Simulation summary

When NaSbO₃ (sodium antimonate) (space group Pm-3m) is calculated with DD-RSH-CAM with spin-orbit coupling, the calculated excess of the smallest direct bandgap over the fundamental bandgap at the DD-RSH-CAM level is 1.26 eV. When ZnBe₂Si₃N₆ (space group C2) is calculated with DD-RSH-CAM with spin-orbit coupling, the calculated excess of the smallest direct bandgap over the fundamental bandgap at the DD-RSH-CAM level is 0.38 eV.